Simulation summary

- CHC-covered Ni(111), 0.85 nm² cell: rev-vdW-DF2 work function (4.7 per nm²) 4.54 eV, mean Bader charge per adsorbate (4.7 per nm²) -0.68 e, work function (5.9 per nm²) 4.27 eV, mean Bader charge per adsorbate (5.9 per nm²) -0.62 e, work function (7.1 per nm²) 4.08 eV, mean Bader charge per adsorbate (7.1 per nm²) -0.60 e
- hexagonal GaN, V_N, net spin 0 μB at charge +3 and 1 μB at charge +2: HSE06 (remark: one charge is never the lowest (negative U); from an extrapolated curve; such barriers missed their lab check, and real ones can be far lower) classical capture barrier from the configuration-coordinate curves (electron capture at charge +3) 0.82 eV
- Ge-I, Li_Ge, charge -3, Li relaxed off the site, like an interstitial beside a vacancy, no free-carrier scattering: PBEsol (partly with r2SCAN force constants) + T-matrix and Boltzmann transport (remark: the same calculation in r2SCAN missed its lab check on dopants that give free carriers; rough, as it's largely extrapolated to long waves; rough, as its electronic state depends on the k-points; the host's gap nearly or wholly closes in this functional; rough, as a distortion around the defect is nearly unstable; the force constants are rough; sensitive to a small gap between the defect's levels) lattice thermal conductivity at 300 K (1e21 defects/cm³) 5.69 W/(m K)
- Cu(100) slab with a single I-for-Cu substitution at 1.8 Å depth: RPBE on rescaled rev-vdW-DF2 geometries (remark: the same calculation in rev-vdW-DF2 missed its lab check on pure metals; metastable, as the impurity lies over 1 eV lower away from the site) substitution energy (I taken from gaseous HI minus ½ H2, Cu returned to solid Cu) 2.83 eV, segregation energy (from the like site 5.4 Å deep, negative if this site is favored) 0.15 eV